rhombohedral potassium trifluorostannate(II) (space group R-3), (10-11)-oriented surface, t_film = 16.0 Å by HISS → electron affinity (EA) 1.00 eV
Cs2MnF2Cl4 (space group I4/mmm) by DFT (PBEsol) → highest spin moment of any atom 2.521 Bohr magnetons